Computed values

According to r2SCAN+rVV10, Na3RuBr7 [Cm] has a hole effective mass along the a axis of 2.5 mₑ and a b-axis hole mass m_h,b of 4.4 mₑ.